According to r2SCAN-D4//ωB97X-D3(BJ), the gas-phase dissociation Rh(Me-amd)(C2H4) → Rh(Me-amd) + C2H4 (Me-amd: N,N'-dimethylacetamidinato) (remark: not checked against measurements; a ground state's spin is unsure) has a BDE at 0 K of 2.26 eV.
According to HSE06, a N dopant on an O site (N_O) in monoclinic HfO₂ [P2₁/c] (on the O site with 3 Hf neighbours at a mean 2.08 Å, net spin 1 μB at charge +2 and 0 μB at charge +1, in a metastable form at charge +1) (remark: it has rearranged away from the named sites; one charge is never the lowest (negative U); such barriers missed their lab check, and real ones can be far lower) has a classical activation energy for electron capture at charge +2, from the CC diagram of 2.49 eV and a Marcus barrier for electron capture in charge state +2 of 0.74 eV.
According to ωB97M-V//ωB97X-D3(BJ), dissociative electron attachment to gas-phase RhFCl yielding F⁻ and RhCl (remark: not checked against measurements) has a thermochemical onset at 0 K of 0.59 eV.
According to LAK on r2SCAN geometries, an O atom (bonded to 2 In and 1 Zn; 3.99 Å from the defect) at interstitial H (charge -1; as H on metal; nearest metals In at 1.9 Å, In at 1.9 Å, Zn at 2.9 Å, Ga at 3.1 Å and Zn at 3.7 Å) in amorphous InGaZnO₄ quenched at 270 K/ps (remark: such values missed their lab check; a learned potential made the glass; usually not the lowest form at this charge) has a ¹⁷O quadrupolar coupling constant C_Q of 4.76 MHz.
At the HSE06 on r2SCAN+rVV10 geometries level, a t-ZrO₂ (112) slab in vacuum (P42/nmc, 6 cation layers) (indexed on a 3.6 × 3.6 × 5.2 Å cell, bare, held to its symmetry) (remark: not checked against measurements; keeps its phase only while its symmetry is held; the k-mesh can miss a band edge) shows a mean electron affinity χ of the two faces, referenced to the bulk conduction band minimum of 1.24 eV.
At the rev-vdW-DF2 level, the AbC/AcB structure of antiparallel (AP) bilayer ZrSe₂ (under a vertical pressure of 8 GPa, sites lettered from the bottom, anions in capitals) (remark: not checked against measurements; sensitive to the choice of valence shells) shows an interlayer separation measured between the facing planes of atoms of 2.531 Å.
According to RPBE//rev-vdW-DF2, the reaction CH3OH* → CH3O* + H* on Rh(111) precovered with 6.0 Cl per nm² (1.01 nm² cell) has an activation energy (Ea) relative to the adsorbed reactant state of 1.19 eV, a reverse activation energy relative to the separately adsorbed products of 0.49 eV, a saddle-point energy with respect to the gaseous reactant of 1.19 eV and a transition-state energy relative to that on the clean surface, both referenced to the gas phase of 0.29 eV.
At the r2SCAN level, an O atom (bonded to 3 In and 1 Zn; 3.67 Å from the defect) at interstitial H (charge -1; as a hydroxyl; nearest metals Zn at 2.4 Å, In at 2.6 Å, Zn at 2.6 Å, In at 2.7 Å and Zn at 2.9 Å) in amorphous indium gallium zinc oxide with an atomic ratio of In:Ga:Zn = 5:1:3 (remark: such values missed their lab check; a learned potential made the glass; it may ionize in a larger cell; metals trap two of the electrons, and in HSE06 such forms are almost never as stable as charge +1; includes a lasting rearrangement of the glass) shows a ¹⁷O quadrupolar coupling constant C_Q of -2.45 MHz and an electric-field-gradient (EFG) asymmetry η of 0.85.
At the rev-vdW-DF2 level, cyclo-C(CHC)CCCHCH adsorbed on Ru(0001) shows a shortest adsorbate-to-substrate C–Ru bond distance of 2.00 Å and a length of the longest C-C bond within the adsorbed species of 1.48 Å.
At the rev-vdW-DF2//r2SCAN+rVV10 level, the etch reaction 1/2 In2O3(s) + 3 HCl(g) + CH3CN(g) → InCl3(CH3CN)(g) + 1.5 H2O(g) of bulk In2O3 [Ia-3] (remark: only r2SCAN+rVV10 has a lab check's verdict; the last uptake includes an O atom's return to its site) shows an overall reaction energy per removed atom of -1.17 eV.
According to r2SCAN-D4//ωB97X-D3(BJ), the gas-phase dissociative ionization e⁻ + Ti(NCO)(OMe)3 → Ti(OMe)3⁺ + NCO + 2 e⁻ (remark: not checked against measurements) has a thermochemical onset at 0 K of 10.92 eV.
According to r2SCAN, a Mn dopant on a W site (Mn_W) in WN [Pm3̄m] has a partial charge on manganese from Bader analysis of 1.10 e, a μ(Mn) of 2.31 μB, a defect relaxation volume of -3.7 Å3 and a d_min(Mn-N) of 2.01 Å.
At the r2SCAN level, GB diffusion of Ni in the Σ5 (310)[001] symmetric tilt GB of fcc Cu (remark: this method missed its lab check) shows a migration energy of the Ni–vacancy pair on Cu sites along [001] of 0.77 eV, a migration energy of the Ni–vacancy pair on Cu sites along [13̄0] of 0.90 eV, a Ni interstitial(cy) migration barrier along [001] of 0.46 eV and a Ni interstitial(cy) migration barrier along [13̄0] of 0.86 eV.
According to RPBE on rescaled PBEsol geometries, a freestanding 0.69-nm-thick (100)-oriented thin film of Co [Fm3̄m] (4 atomic layers) (remark: this method missed its lab check on elements' work functions) has a workfunction ϕ of 4.31 eV.
According to PBEsol, antipolar Pbca Hf₀.₅Zr₀.₅O₂ co-doped with 3.12% Al and 3.12% Y on the cation sublattice and charge-compensated by 1.56% vacancies on the O sublattice (stress-free, one quasi-random Hf15Zr15AlYO63 cell) (remark: not checked against measurements) has an energy relative to the polar o-phase (Pca2_1) of -14.0 meV per formula unit.
According to PBE0-D3(BJ), the gas-phase reaction Li(OtBu) → Li + OtBu (remark: not checked against measurements) has a ΔH_diss(298 K) of the bond of 355.4 kJ mol⁻¹ and an entropy of reaction, ΔS_rxn (T = 298 K, P = 1 bar) of 125 J/(mol K).
At the PBEsol on r2SCAN+rVV10 geometries level, a t-Hf₀.₅Zr₀.₅O₂ (101) slab in vacuum (P42/nmc, 6 cation layers) (indexed on a 3.6 × 3.6 × 5.2 Å cell, Hf and Zr in alternate planes, bare, doped with 2 La for Hf and 1 O vacancy per 45 Å² cell, dopants in the outermost cation layer) (remark: the same calculation in r2SCAN+rVV10 missed its lab check; the doped film is only metastable; includes the doped film's leaving its phase with the dopants in the middle) shows a relative energy of La at this site vs. the film center (negative if more stable here) of -0.666 eV per La.
At the LAK + Landauer transport level, the hcp Ru(0001) / HfAl(001) (CrB type) junction (listed from the bottom up, matched at 8:3 surface cells, strained by up to 2%, close-packed rows parallel) (remark: the same calculation in r2SCAN missed its lab check on sharp joins of pure metals; an idealized interface) shows an area-normalized resistance of 2.68 fΩ m², an average probability that an electron coming from the lower Ru is reflected of 85.7 %, a mean R for electrons entering the interface from the upper HfAl of 43.3 % and a Landauer conductance per unit area of 0.2404 ×10¹⁵ S/m².
According to ωB97M-V/SMD//B3LYP-D4, aqueous Si-N acid hydrolysis of Si(NHSiH₃)₂(OH)-NHSiH₃ (SiN cluster model) with H₃O⁺ (3 further explicit waters, etchant at 1 mol/L, associative path) (remark: this method missed its lab check; ωB97M-V's Si-N barriers are far below those from measured etch rates) has a ΔG‡(25 °C, largest rise from reactants or any earlier minimum) of 47.3 kJ mol⁻¹, a base-10 logarithm of the per-bond Eyring rate in s⁻¹ at 25 °C and an etchant concentration of 1 mol L⁻¹ of 4.5 and a log10 of the dilute-limit bimolecular TST rate constant per bond in M⁻¹ s⁻¹ at 25 °C of 4.5.
According to r2SCAN on HSE06 geometries, Si on C's site next to a vacancy of C in 4H-SiC [P63mc] (4H polytype, charge +1, spin 1/2, on the quasi-cubic site of C and the quasi-cubic site of C, about C1 symmetry, nucleus: Si with 3 C at 1.85 to 1.89 Å, 3.2 Å from the atom with the most spin) (remark: the isotropic part lacks core polarization) has an isotropic ²⁹Si hyperfine parameter A_iso of -101 MHz and a b(²⁹Si) (A∥ = a + 2b) of -17.6 MHz.
At the rev-vdW-DF2 level, SiHOC(CH₃)(CHC(CH₃)(O))(ads) → SiOC(CH₃)(CHC(CH₃)(O))(ads) + H(ads) on Mo(321) (remark: this method missed its lab check) shows an activation energy (Ea) relative to the adsorbed reactant state of 0.04 eV.
At the HSE06 level, LiMgPdSn [F-43m] (r2SCAN structure) shows a ρ₀λ product (constant mean free path approximation) of 12.0 ×10⁻¹⁶ Ω m².
According to PBE0-D3(BJ)//ωB97X-D3(BJ), gaseous NbOF2 (name: difluorooxoniobium) (remark: not checked against measurements) has a vertical ionization energy of 9.22 eV, an adiabatic ionization energy of 8.82 eV, a vertical electron affinity (VEA) of 1.34 eV, an AEA of 1.43 eV and a VDE of the anion of 1.53 eV.
According to CCSD(T)//ωB97X-D3(BJ), the gas-phase dissociative electron attachment e⁻ + WCl2(NH2) → WCl(NH2)⁻ + Cl (remark: not checked against measurements) has a thermochemical onset at 0 K of 3.19 eV.